Computed values

- CH$_{2}$C(O)CHC(CH$_{2}$)O(ads) on O-precovered Rh(111) with an O areal density of 6.0 × 10^14 cm⁻², in-plane cell area 1.01 nm²: rev-vdW-DF2 shortest C-Rh distance (adsorbate C, surface Rh) 2.13 Å, shortest O-Rh distance (adsorbate O, surface Rh) 2.06 Å, d$_{max}$(C-C) within the adsorbate 1.47 Å, max. C-O bond length (adsorbate) 1.32 Å